melt-quenched amorphous InGaZnO4 (quench rate 3 K/ps), O atom (bonded to 1 In, 1 Ga and 1 Zn; 3.91 Å from the defect) at interstitial H (charge -1; as a hydroxyl; nearest metals Ga at 2.3 Å, Zn at 2.5 Å, Zn at 2.6 Å, In at 3.0 Å and Zn at 3.1 Å) by HSE06 on r2SCAN geometries (remark: such values missed their lab check; a learned potential made the glass; it may ionize in a larger cell; metals trap two of the electrons, and in HSE06 such forms are almost never as stable as charge +1) -> quadrupole coupling C_Q of ¹⁷O 5.80 MHz
amorphous ternary oxide containing indium and zinc in a mole ratio of 1 to 1, O atom (bonded to 3 In and 1 Zn at 1.95 to 2.31 Å), defect-free, melt-quenched sample 3 by r2SCAN with semicore states (remark: such values missed their lab check; a learned potential made the glass) -> quadrupole coupling C_Q of ¹⁷O 1.93 MHz
amorphous phase of In-Ga-Zn-O with 2:1:1 cation stoichiometry, O atom (bonded to 2 In, 1 Ga and 1 Zn; 2.59 Å from the defect) at an O vacancy holding two H (charge 0; as two H on metals; the missing O was bonded to 2 In and 2 Zn; nearest metals Zn at 2.0 Å, In at 2.1 Å, In at 2.2 Å, Zn at 2.5 Å and Zn at 3.4 Å) by LAK on r2SCAN geometries (remark: such values missed their lab check; a learned potential made the glass) -> quadrupole coupling C_Q of ¹⁷O -2.71 MHz
amorphous form of In2O3, O atom (bonded to 3 In; 3.51 Å from the defect) at an O vacancy holding one H (charge -1; as H on metal; the missing O was bonded to 3 In; nearest metals In at 2.1 Å, In at 2.4 Å, In at 2.5 Å, In at 3.2 Å and In at 3.6 Å) by LAK on r2SCAN geometries (remark: such values missed their lab check; a learned potential made the glass; it may ionize in a larger cell; metals trap two of the electrons, and in HSE06 such forms are almost never as stable as charge +1; includes a lasting rearrangement of the glass) -> quadrupole coupling C_Q of ¹⁷O 4.20 MHz
amorphous phase of In-Ga-Zn-O with 4:2:3 cation stoichiometry, O atom (bonded to 2 In, 1 Ga and 1 Zn; to 2 In and 1 Ga without the defect; 3.63 Å from the defect) at interstitial H (charge -1; as a hydroxyl; nearest metals In at 2.6 Å, In at 2.7 Å, In at 3.0 Å, Zn at 3.0 Å and In at 3.2 Å) by r2SCAN (remark: such values missed their lab check; a learned potential made the glass; metals trap two of the electrons, and in HSE06 such forms are almost never as stable as charge +1) -> quadrupole coupling C_Q of ¹⁷O 1.52 MHz, field-gradient asymmetry η 0.17